First-principles data

r²SCAN on HSE06 geometries run on wurtzite aluminum nitride, Zn_Al-Zn_Al, charge +1, spin 3/2, about Cs symmetry, nucleus: Al with 4 N at 1.87 to 1.91 Å, 1.91 Å from the atom with the most spin, mean of 2 alike, the higher in isotropic coupling's size of 2 such finished: ²⁷Al quadrupolar coupling constant = 4.85 MHz, ∫(ρ↑ − ρ↓) dV over the atom's Voronoi cell = -0.003 electrons
LC-ωPBE-D3(BJ)/SMD//B3LYP-D4 run on H3PO4-assisted hydrolysis of the Si-O bond of Si(CH2NH2)(OH)2-OSiH3 in water (cluster model of a low-k film or silane monolayer), 3 further explicit waters, etchant at 1 mol/L, associative path (remark: this method missed its lab check) finished: ΔGRC relative to isolated reactants (T = 25 °C) = -33.9 kJ/mol, Gibbs free energy of the first transition state (Si-O bond formation) relative to the separated reactants at 25 °C = 4.2 kJ/mol, ΔG for forming the first intermediate, an adduct, from the separate reactants at 25 °C = 1.1 kJ/mol, ΔG‡(TS2, H transfer) measured from the separated reactants at 25 °C = 13.1 kJ/mol, free energy of intermediate 2 (an adduct) with respect to the isolated reactants at 25 °C = 10.9 kJ/mol, Gibbs free energy change from the isolated reactants to the third transition state (coupled Si-O cleavage and H transfer) at 25 °C = 14.1 kJ/mol
DFT (r2SCAN) run on amorphous indium-zinc oxide (5:1 In:Zn), 9 O atoms (those within 4 Å of the defect) at an O vacancy (charge 0; the missing O was bonded to 4 In; nearest metals In at 1.9 Å, In at 1.9 Å, In at 2.3 Å, In at 2.4 Å and In at 3.8 Å) (remark: not checked against measurements; a learned potential made the glass; it may ionize in a larger cell) finished: mean O 1s binding energy shift in the initial-state approximation, relative to the same atoms without the defect = 0.13 eV
PBEsol on HSE06 geometries run on baddeleyite (zirconia), V_O-Sc_Zr, charge +2, spin 1/2, on the O site with 3 Zr at a mean 2.09 Å, about C1 symmetry, nucleus: Zr with 7 O at 2.03 to 2.27 Å, 2.22 Å from the atom with the most spin (remark: the isotropic part lacks core polarization) finished: ⁹¹Zr dipolar hyperfine term T (A∥ = a_iso + 2T) = -0.53 MHz
r²SCAN+rVV10 run on Ga2O3 in non-crystalline form, reaction Ga-O + HF → Ga-F + H-O of one molecule with one Ga-O bond, at one 1.79 Å bond picked for a low transition state, with the attacked Ga bonded to 4 O, and the leaving O to 2 Ga at an angle of 103° to the bond (remark: a learned potential made the glass) finished: calculated gamma-point energy gap of the simulation cell before exposure to the molecule = 2.60 eV, calculated supercell band gap at Γ with the unreacted molecule nearby = 2.60 eV
HSE06 ΔSCF on r²SCAN geometries run on zinc-blende boron arsenide, H_i-Si_As, charge 0, atom: Si with 1 H at 1.58 Å and 3 B at 1.98 to 2.00 Å, part of the defect (remark: such values missed their lab check; one k-point can split like atoms by about 0.3 eV; the frozen core may make Si's shifts 10 to 20% too large) finished: ΔEB(Si 2p) relative to Si_B (q = +1) = -0.95 eV
one-shot HSE06 on r²SCAN+rVV10 orbitals and geometries run on isolated slab with 6 metal-atom layers built from bulk P21/c HfO2 in the (001) orientation, 2×1 cell, bare, doped with 1 Be for Hf and 1 O vacancy per 53 Å² cell, dopants in the second cation layer (remark: not checked against measurements; the k-mesh can miss a band edge) finished: E_vac − E_VBM at the surface closest to the dopants = 8.68 eV, IE (face away from the dopants) = 8.19 eV, electron affinity (EA) at the face closest to the dopants = 3.28 eV, depth of the conduction band minimum below the vacuum level of the far face = 2.79 eV, calculated band gap (counting any surface states) = 5.40 eV
r²SCAN+rVV10 run on NaTaO3 in its perovskite form, (110) film at +2% biaxial strain, space group Pna21, pseudocubic axes a ≤ b (remark: not checked against measurements; functionals disagree on how polar it is; the cell is polar, so this may be a frozen ferroelectric's response; the soft mode is very sensitive to the pseudopotentials) finished: P_ion (formal charges) = 8.1 μC/cm²
DFT (r2SCAN) run on Pt impurity at the (11-22) symmetric tilt boundary with [1-100] tilt axis in hexagonal close-packed Ru, most stable site, one solute atom per 0.95 nm² finished: nearest Ru neighbour distance from the Pt solute = 2.66 Å, q_Bader of the Pt solute = -0.58 e, V_Vor(Pt solute) = 14.6 Å3
DD-r²SCAN run on zinc-blende indium phosphide, Cd_In defect, in its lowest form at each charge finished: relaxation volume ΔV_rel of the -1 charge state, Fermi energy at the valence band edge = -0.5 Å3, relaxation volume (charge state -1, electron reservoir at the CBM) = -14.5 Å3, dE_f/dε_∥ ((001) biaxial strain, tension positive, charge state -1, EF = E_VBM) = 2 meV/%, formation energy strain slope, uniaxial tension ∥ [110], q = -1, EF − E_VBM = 0 = 1 meV/%
r²SCAN on r²SCAN+rVV10 geometries run on amorphous ZnSnO3, reaction Zn-O + H2 → Zn-H + H-O of one molecule with one Zn-O bond, at one 2.07 Å bond picked as typical, with the attacked Zn bonded to 4 O, and the leaving O to 3 Zn and 1 Sn at angles of 80°, 109° and 125° to the bond (remark: barely checked against measurements; a learned potential made the glass; other bonds change too; probably about 0.2 eV too low, to judge by coupled cluster on molecules; the search is unsure in glasses with a metal; reducing the cations instead may be far more favourable; includes the molecule's move from another atom, where it may react more easily; a higher saddle may lie on the way) finished: Ea (from the molecule's lowest state next to the bond) = 1.18 eV
harmonic transition-state theory on rev-vdW-DF2 run on surface reaction CC(O)CCHO* + O* ⟶ CC(O)CCO* + OH* on the Ir(100) slab (remark: this method missed its lab check on barriers; a much lower path may exist) finished: log10 of the forward reaction rate per site in s⁻¹ at unit coverages and 200 °C = -0.2, log10 of the forward reaction rate per site in s⁻¹ at unit coverages and 300 °C = 2.2, log10 of the forward reaction rate per site in s⁻¹ at unit coverages and 400 °C = 4.0, log10 of the reverse reaction rate per site in s⁻¹ at unit coverages and 300 °C = 2.1